Calculated properties

(benzene)(1,3-cyclohexadiene)ruthenium adsorbed on a full inhibitor layer of (dimethylamino)trimethylsilane (bound by SiMe3(NMe2) + H* → SiC3H9* + C2H7N; 0.7 per nm²) on methylated amorphous SiO2 (a model of SiOCH), with 2.8 Si-CH3 and 1.4 OH per nm² (1.45 nm² cell) was studied in r2SCAN+rVV10 (remark: one patch of a glass that a learned potential made; the slab may have a lower form), where its shortest distance from the molecule's H to the surface's O equals 2.37 Å, its height of the precursor's Ru above the undisturbed layer's top heavy atom equals 0.4 Å and its net Bader charge of the adsorbed molecule equals 0.01 e.
H2 adsorbed on amorphous TiO2 at 4.1 OH per nm² with surface O-MoO2Cl* formed via O-H* + MoO2Cl2 → O-MoO2Cl* + HCl (1.46 nm² cell) was studied in r2SCAN+rVV10 (remark: one patch of a glass that a learned potential made; the precursor's own reaction is doubtful), where its shortest distance from the molecule's H to the surface's O equals 2.76 Å and its net Bader charge of the adsorbed molecule equals 0.00 e.
Aniline adsorbed on β-Si3N4(0001) with 6.0 OH and 6.0 NH per nm² (1.50 nm² cell) was studied in r2SCAN+rVV10 (remark: the slab has a lower form), where its shortest distance from the molecule's H to the surface's O equals 2.05 Å and its net Bader charge of the adsorbed molecule equals 0.04 e.
HCOOH adsorbed on OH-terminated amorphous Al2O3 (7.2 OH nm⁻²) (1.11 nm² cell) was studied in r2SCAN+rVV10 (remark: includes a surface proton's move; one patch of a glass that a learned potential made; the slab has a lower form), where its shortest distance from the molecule's H to the surface's O equals 1.36 Å, its shortest distance from the molecule's O to the surface's H equals 1.62 Å, its elongation of the molecule's most stretched O-H bond on adsorption equals 12 % and its net Bader charge of the adsorbed molecule equals -0.06 e.
Within r2SCAN+rVV10, H2O adsorbed on a full inhibitor layer of acetic acid (bound by AcOH + OH* → C2H3O2* + H2O; 6.7 per nm²) on OH-terminated amorphous HfO2 (6.7 OH nm⁻²) (1.19 nm² cell) (remark: one patch of a glass that a learned potential made) is found to have a shortest distance from the molecule's H to the surface's O of 1.93 Å and a net Bader charge of the adsorbed molecule of -0.02 e.
Bis(ethylcyclopentadienyl)ruthenium adsorbed on a full inhibitor layer of butylphosphonic acid (bound by BuPO3H2 + OH* → PC4H10O3* + H2O; 1.4 per nm²) on amorphous WO3 with 4.1 OH/nm² (model of the native oxide on W) (1.46 nm² cell) was studied in r2SCAN+rVV10 (remark: its electronic state is in doubt; one patch of a glass that a learned potential made), where its shortest distance from the molecule's H to the surface's O equals 2.32 Å, its height of the precursor's Ru above the undisturbed layer's top heavy atom equals 0.4 Å and its net Bader charge of the adsorbed molecule equals 0.11 e.
H2O adsorbed on a full inhibitor layer of acetic acid (bound by AcOH → C2H3O* + O* + ½ H2; 3.9 per nm²) on clean Mo(110) (1.54 nm² cell) was studied in r2SCAN+rVV10, where its shortest distance from the molecule's H to the surface's O equals 1.95 Å and its net Bader charge of the adsorbed molecule equals -0.01 e.